Computed values

| Crystal | Space group | Case | Theory | Remark | Result |
|---|---|---|---|---|---|
| Ca2GeO4 | Pnma | (100) surface | band alignment in G0W0 (on r2SCAN's bands) | - | E_vac − E_VBM (G0W0, lowest-energy surface) 6.52 eV; depth of the G0W0 conduction band minimum below the vacuum level at the most stable surface -0.02 eV |
| hexagonal lithium diselenide | P63/mmc | - | HSE06 | - | volume 19.4 A^3/atom |
| Ca2PdIn8 | P4/mmm | - | BEEF-vdW | - | E_form -0.33 eV/atom |
| Ag2HgSiTe4 | I-42m | Rh on Ag's site | r2SCAN+rVV10, against HSE06's band edges | - | defect donor level below the conduction band edge 0.40 eV; energy separation between the deepest defect level and the nearest band edge 0.27 eV; defect luminescence band maximum 0.26 eV |
| rhombohedral Sc8N5 | R-3m | - | r2SCAN | - | particle elongation (Gibbs–Wulff construction) 1; flatness of the minimum-surface-energy crystal shape 1.191; weighted surface energy of the Wulff shape 1.45 J/m2; E_form (5 nm NP) -1.483 eV/atom; ECS sphericity 0.87 |
| monoclinic In24IrSi23O72 | C2 | - | r2SCAN | the magnetic order is undecided | net spin moment 0.01 μB/atom |
| AgIn3Sb2Te2 | Cmm2 | - | r2SCAN+rVV10 | - | net spin moment 0.00 μB/atom |
| rhombohedral Sc2VRe3 | R-3m | - | r2SCAN | - | shear modulus μ 79 GPa; Young modulus 209 GPa |
| triclinic KSnO2 | P-1 | (010) face | r2SCAN | - | ionization potential 3.63 eV |
| orthorhombic MgGa2GeN4 | Pmn21 | - | r2SCAN | - | volume 11.5 A^3/atom |
| M'-yttrium tantalate | P2/c | Sr_Y defect | the study of a defect (r2SCAN, against HSE06's band edges, with one trapped carrier's self-interaction removed) | - | defect formation energy for a midgap Fermi level, minimized over the allowed atomic chemical potentials 0.43 eV |
| monoclinic BaIrO3 | C2/m | neutral O vacancy | r2SCAN | - | M_tot(with vacancy) − M_tot(pristine) 0.15 μ_B |